Calculated properties

formula; space group; system; method; remark; result
baddeleyite-type hafnium dioxide; -; Al_Hf-Ta_Hf pair, charge +1, spin 1/2, about C1 symmetry, nucleus: O with 3 Hf at 2.03 to 2.16 Å, 2.94 Å from the atom with the most spin; r2SCAN on HSE06 geometries; a lower, rearranged state exists; "quadrupole coupling eQVzz/h of ¹⁷O -0.98 MHz; net spin on the atom (in its Voronoi cell) 0.030 electrons"
alpha-Al2O3; R-3c; C on Al's site next to Y on Al's site, charge +2, spin 1/2, about C1 symmetry, nucleus: O with 4 Al at 1.88 to 2.05 Å, 2.34 Å from the atom with the most spin; r2SCAN on HSE06 geometries; -; "quadrupole coupling eQVzz/h of ¹⁷O -1.85 MHz; net spin on the atom (in its Voronoi cell) 0.228 electrons"
HZO (HfZrO4); Pc; point defect Co_Hf, polar orthorhombic phase, Hf and Zr in alternate (001) planes, charge +1, spin 1, about C1 symmetry, nucleus: O with 2 Hf at 2.01 to 2.23 Å and 1 Zr at 2.16 Å, 4.01 Å from the atom with the most spin; r2SCAN on HSE06 geometries; "a lower, rearranged state exists; the ground state is unsure"; "quadrupole coupling eQVzz/h of ¹⁷O 1.58 MHz; net spin on the atom (in its Voronoi cell) 0.050 electrons"
baddeleyite (zirconium oxide); -; Cl_O-Ta_Zr pair, charge 0, spin 1, on the O site with 3 Zr at a mean 2.09 Å, about C1 symmetry, nucleus: O with 3 Zr at 2.15 to 2.21 Å and 1 Ta at 2.16 Å, 2.16 Å from the atom with the most spin; PBEsol on HSE06 geometries; the sign means little, as η is near 1; quadrupole coupling eQVzz/h of ¹⁷O -1.00 MHz